MnB2GeO6 [R-3] (no spin) was studied in r2SCAN+rVV10, where its cell volume per atom equals 8.3 A^3/atom.